Calculated properties

Calculations on AlWTiC [P-6m2] with PET-MAD-S 1.6 (machine-learned potential) yield a lowest optical phonon at the zone centre (negative if imaginary) of 65.82 cm⁻¹. Calculations on SnHf2S4Se2 [P3m1] with DFT-LDA (remark: doubtful: the gap is so narrow that the bands may be inverted) yield a hole mass (harmonic mean over directions) of 0.281 m_e.